DFT results

La2PdAgGe2 (P-6m2), (11-20) surface, 4.4 Å film by r2SCAN+D3(BJ)+SOC (remark: doubtful: it includes the strain energy of another functional's geometry) => surface energy per unit area 1.34 J/m²
V8N(100) surface (P42/mnm), 17.2 Å slab by SOGGA (remark: doubtful: it includes the strain energy of another functional's geometry) => surface energy per unit area 3.09 J/m²
PtSeTe(010) surface (P21/m), 9.8 Å slab by r2SCAN meta-GGA => WF 5.03 eV
C11b Cr2Al, substitutional Be impurity at the Al site, 1 in every 9 substituted by MACE-MPA-0 (machine-learned potential) => substitution energy E_sub 0.81 eV
SrMgAu5(100) surface (I-4m2), 14.3 Å slab by vdW-DF-cx (remark: doubtful: it includes the strain energy of another functional's geometry) => surface energy per unit area 1.17 J/m²
Sc4FeCo3 (Fmmm) by GAM => density of states within about 0.4 eV of the Fermi energy 1.017 states/eV per atom
Y2O3, (001) film, about 13 Å thick, with Sc for the outermost Y by DFT (PBEsol) => computed lowest direct band-gap energy E_dir 3.399 eV
Sr2NbO4 (I4/mmm), (100) surface, 4.0 Å film by HSE06 hybrid DFT (remark: doubtful: it includes the strain energy of another functional's geometry) => surface energy per unit area 0.79 J/m²
TaNbWRu(110) surface (F-43m), 6.7 Å slab by r2SCAN+SOC => WF 4.65 eV
In2Ga2S3Te (Pm), substitutional Hg impurity at the In site (6-fold site), 1 in every 8 substituted by HSE06 hybrid DFT => computed width of the largest electronic gap close to EF 0.828 eV, computed E_gap (HOMO-LUMO) 0.000 eV
CdSnSe2 (P-1), neutral vacancy on the Cd sublattice (site 1 of 2), calculated in a cell of 24 atoms by r2SCAN meta-GGA => average outward displacement of the defect's nearest neighbors 0.099 Å, maximum displacement of a host atom from its unrelaxed position 0.125 Å
Li2CdTl (F-43m), (110) surface, 9.5 Å film by DFT-LDA (remark: doubtful: it includes the strain energy of another functional's geometry) => surface energy per unit area 0.86 J/m²
ZrTi2N (Cmmm), neutral Zr interstitial, 36 atoms per supercell, pure elements as reference by DFT-LDA (remark: doubtful: it includes the strain energy of another functional's geometry) => defect formation energy 4.43 eV
TaSiC2(010) surface (Cm), 6.5 Å slab by r2SCAN meta-GGA (remark: doubtful) => density of states within about 0.2 eV of the Fermi energy 0.130 states/eV per atom
CuHg2AlS4 (I-4), substitutional Au impurity at the Hg site (site 2 of 2), 1 in every 10 substituted by PBEsol+D3(BJ) (remark: doubtful) => total magnetization of the cell 0.003 μB, maximum site-projected spin moment 0.001 μB
Ga4As3Sb (Pmm2), Ge substituting for As (site 1 of 2), 1 in 12 by r2SCAN meta-GGA => computed width of the largest electronic gap close to EF 0.468 eV, computed E_gap (HOMO-LUMO) 0.000 eV; vs experiment: GaAs0.75Sb0.25 (alloy, F-43m): band gap = 1.08 eV (film, 300 K, photoemission)